Simulation summary

## CrTi₄N₅ (C2/m, monoclinic), H interstitial
r²SCAN results
binding energy of one added H atom: -2.32 eV
volume that one added H atom takes up: 4.2 Å³
change of the cell's net moment with one H atom added: 0.00 μB

## KPd₂ (P6₃/mmc, hexagonal), H interstitial
r²SCAN results
binding energy of one added H atom: 0.83 eV
volume that one added H atom takes up: 7.5 Å³
change of the cell's net moment with one H atom added: 0.00 μB

## MgHfZr2N4 (I4/mmm), interstitial H
r²SCAN results
binding energy of one added H atom: -1.54 eV
volume that one added H atom takes up: 3.5 Å³
change of the cell's net moment with one H atom added: 0.00 μB

## Ta₃FeCo₈ (C2/m, monoclinic), H interstitial
r²SCAN results
binding energy of one added H atom: 0.28 eV
volume that one added H atom takes up: 0.8 Å³
change of the cell's net moment with one H atom added: -0.99 μB
net moment lost on adding one H atom: 0.99 μB

## Nb₆Ni₈Sn₉ (F-43m, cubic), H interstitial
r²SCAN results
binding energy of one added H atom: -0.64 eV
volume that one added H atom takes up: 2.9 Å³
change of the cell's net moment with one H atom added: 0.00 μB

## Ca₆Ni₁₆Ge₇ (Fm-3m, cubic), H interstitial
r²SCAN results
remark: in a cell of 29 atoms
binding energy of one added H atom: 1.28 eV
volume that one added H atom takes up: -2.3 Å³

## Co₂IrPd₆Pt (P4/nmm, tetragonal), H interstitial
r²SCAN results
binding energy of one added H atom: 0.07 eV
volume that one added H atom takes up: 2.7 Å³
change of the cell's net moment with one H atom added: 0.78 μB
net moment lost on adding one H atom: -0.78 μB

## C11b MoSi₂, H interstitial
r²SCAN results
binding energy of one added H atom: -1.34 eV
volume that one added H atom takes up: 3.4 Å³
change of the cell's net moment with one H atom added: 0.00 μB

## WIr₃ (Pmmn, orthorhombic), H interstitial
r²SCAN results
binding energy of one added H atom: -0.93 eV
volume that one added H atom takes up: 2.7 Å³
change of the cell's net moment with one H atom added: 0.00 μB

## TaSiAs (Pnma, orthorhombic), H interstitial
r²SCAN results
remark: in a cell of 24 atoms
binding energy of one added H atom: -1.49 eV
volume that one added H atom takes up: 3.8 Å³

## CoFeN (P4mm, tetragonal), H interstitial
r²SCAN results
binding energy of one added H atom: -0.29 eV
volume that one added H atom takes up: 0.1 Å³
change of the cell's net moment with one H atom added: 0.10 μB
net moment lost on adding one H atom: -0.10 μB

## LiPr2TaO6 (P21/c), interstitial H
r²SCAN results
remark: 4f moments left out
binding energy of one added H atom: -2.07 eV
volume that one added H atom takes up: 5.4 Å³
change of the cell's net moment with one H atom added: 1 μB

## Fe₂NiSi₃ (Cmmm, orthorhombic), H interstitial
r²SCAN results
binding energy of one added H atom: -1.36 eV
volume that one added H atom takes up: 13.2 Å³
change of the cell's net moment with one H atom added: -11.10 μB

## Sr₅Ag₂Bi₅ (C2/m, monoclinic), H interstitial
r²SCAN+rVV10 results
binding energy of one added H atom: 0.10 eV
volume that one added H atom takes up: 4.4 Å³
change of the cell's net moment with one H atom added: 0.00 μB

## η-Hf₃N₂ (R-3m, rhombohedral), H interstitial
r²SCAN results
binding energy of one added H atom: 0.87 eV
volume that one added H atom takes up: 1.3 Å³
change of the cell's net moment with one H atom added: 0.00 μB

## W₉Tc₁₁Zn₃Si₃₇ (P4mm, tetragonal), H interstitial
r²SCAN results
binding energy of one added H atom: -1.58 eV
volume that one added H atom takes up: 3.8 Å³
change of the cell's net moment with one H atom added: 0.00 μB

## NiAlGe (F-43m, cubic), H interstitial
r²SCAN results
binding energy of one added H atom: -0.77 eV
volume that one added H atom takes up: 3.2 Å³
change of the cell's net moment with one H atom added: 0.00 μB

## AuGaTe₂ (I-42d, tetragonal), H interstitial
r²SCAN+rVV10 results
remark: in a cell of 8 atoms, may include the filling of a band
binding energy of one added H atom: -1.06 eV

## MgAl₂SnN₄ (Pc, monoclinic), H interstitial
r²SCAN results
binding energy of one added H atom: -1.84 eV
volume that one added H atom takes up: 9.4 Å³
change of the cell's net moment with one H atom added: 0.96 μB

## Ni₃BeSi₂ (P-3m1, trigonal), H interstitial
GGA-PBEsol results
binding energy of one added H atom: -1.17 eV
volume that one added H atom takes up: 3.6 Å³
change of the cell's net moment with one H atom added: 0.00 μB

## Ni₈GaSi₁₅ (F-43m, cubic), H interstitial
r²SCAN results
binding energy of one added H atom: -1.70 eV
volume that one added H atom takes up: 4.8 Å³
change of the cell's net moment with one H atom added: 0.00 μB

## Lu6Nb3C8 (P-31m), interstitial H
r²SCAN results
binding energy of one added H atom: 1.43 eV
volume that one added H atom takes up: -1.2 Å³
change of the cell's net moment with one H atom added: -0.89 μB

## Sm3Sc2Pt3 (P63/mcm), interstitial H
r²SCAN results
remark: 4f moments left out
binding energy of one added H atom: 1.05 eV
volume that one added H atom takes up: -1.3 Å³
change of the cell's net moment with one H atom added: 0.00 μB

## BaCaU₂Pt₄ (P2/c, monoclinic), H interstitial
r²SCAN results
binding energy of one added H atom: 0.51 eV
volume that one added H atom takes up: 5.8 Å³
change of the cell's net moment with one H atom added: 0.03 μB

## Nb₄Co₃NiSn₄ (P-43m, cubic), H interstitial
r²SCAN results
remark: in a cell of 12 atoms
binding energy of one added H atom: -0.52 eV
volume that one added H atom takes up: 2.8 Å³

## KMo₆N₉ (P-62m, hexagonal), H interstitial
r²SCAN results
remark: in a cell of 16 atoms
binding energy of one added H atom: 1.34 eV
volume that one added H atom takes up: 0.7 Å³

## LaPd₁₅Bi₄ (P4/mmm, tetragonal), H interstitial
r²SCAN results
binding energy of one added H atom: 0.09 eV
volume that one added H atom takes up: 3.2 Å³
change of the cell's net moment with one H atom added: 0.00 μB

## AuReN₂ (P6₃/mmc, hexagonal), H interstitial
r²SCAN results
binding energy of one added H atom: -1.05 eV
volume that one added H atom takes up: 3.4 Å³
change of the cell's net moment with one H atom added: 0.00 μB

## TiIrGa₅ (P4/mmm, tetragonal), H interstitial
r²SCAN results
binding energy of one added H atom: -0.42 eV
volume that one added H atom takes up: 11.8 Å³
change of the cell's net moment with one H atom added: 0.00 μB

## ScInAl₂O₆ (R3, rhombohedral), H interstitial
r²SCAN results
binding energy of one added H atom: -2.72 eV
volume that one added H atom takes up: 5.4 Å³
change of the cell's net moment with one H atom added: 1 μB

## Sc2ZrCo (Pnma), interstitial H
r²SCAN results
binding energy of one added H atom: 0.76 eV
volume that one added H atom takes up: 0.5 Å³
change of the cell's net moment with one H atom added: 1.61 μB

## Lu2NiSn6 (Cmmm), interstitial H
r²SCAN results
remark: in a cell of 18 atoms
binding energy of one added H atom: -0.33 eV
volume that one added H atom takes up: 3.6 Å³